DFT results

Calculations on an ultrathin sheet of HfZrO$_{4}$ (+2% uniaxial strain in its plane, at right angles to a shortest lattice vector) with PBEsol yield an energy relative to the unstrained cell of 5.623 meV/atom and a uniaxial stress, positive in tension of 3.110 N/m.
With HSE06@PBE, we obtain for monoclinic HfSi$_{2}$N$_{4}$ [P2$_{1}$/m, monoclinic] (on the lattice of GeSi2N4) a theoretical band gap of 3.69 eV.
Calculations on InPb4Te5 [I4/mmm] (-3% uniaxial strain along [100]) with GFN1-xTB (tight binding) yield an energy relative to the unstrained cell of 2.089 meV/atom and a uniaxial stress, positive in tension of -0.999 GPa.
Calculations on hexagonal LaGa$_{2}$ [P6/mmm, hexagonal] (on the lattice of LaCu2) with r2SCAN yield a theoretical band gap of 0.00 eV.
With PET-OMat-S (machine-learned potential), we obtain for CoCu3 [I4/mmm] an energy of formation of 0.17 eV/atom.
With rev-vdW-DF2, we obtain for tetragonal GeHf$_{5}$N$_{8}$ [I-4, tetragonal] (remark: doubtful) a hole mass (harmonic mean over directions) of 1.630 m_e.
Calculations on 2H delafossite CuGaO$_{2}$ (+0.5% biaxial strain in the (11-20) plane) with LDA yield a strain normal to the (11-20) plane of -0.408 %.
With LDA, we obtain for a sheet of Al2SeS (remark: doubtful) a mean electron mass of 0.52 m_e.
Calculations on CaBaHf2O6 [P4/mmm] with PBE yield an energy of formation of -3.32 eV/atom.
Calculations on cubic BaTiO$_{3}$ [Pm-3m, cubic] (+3% uniaxial strain along [111], other dimensions held) with rigid-ion Morse (force field) yield an energy relative to the unstrained cell of 11.52 meV/atom and a uniaxial stress, positive in tension of 9.355 GPa.
Calculations on tetragonal WReO$_{6}$ [P4/mmm, tetragonal] with PET-MAD-S 1.6 (machine-learned potential) yield a volume of 13.4 Å³/atom.
Calculations on CdI2-type SnSe$_{2}$ (+2.25% uniaxial strain along [11-20], other dimensions held) with revPBE+D3(BJ) (remark: without LO-TO splitting) yield a top optical phonon of 236 cm-1.
Calculations on tetragonal LaBiAl$_{2}$O$_{6}$ [I-42m, tetragonal] with PBE yield a lattice constant a of 5.371 Å, a lattice constant c of 7.681 Å, a density of 7.461 g/cm³ and a mean distance to the nearest neighbour of 2.037 Å.
Calculations on HTT La$_{2}$NiO$_{4}$ with PBEsol yield a lattice constant a of 3.755 Å, a lattice constant c of 12.80 Å, a density of 7.368 g/cm³ and a mean distance to the nearest neighbour of 2.133 Å. In experiments on it, a = 3.855, c = 12.652 Å (K2MgF4 type). In experiments on La2NiO4 (Fmmm), the density is 7.02 g/cm³ (powder, 298 K, from literature cell parameters, X-ray density).
Calculations on monoclinic InGa$_{2}$AlP$_{4}$ [Cm, monoclinic] with PBE0@PBE yield a theoretical band gap of 2.45 eV.
Calculations on tetragonal Zr$_{10}$CrSb$_{5}$ [I422, tetragonal] (+2% uniaxial strain along [110], other dimensions held) with PBEsol yield a mean distance to the nearest neighbour of 2.837 Å, a shortest distance from Sb to its first shell of neighbours of 2.744 Å and a longest distance from Sb to its first shell of neighbours of 3.282 Å.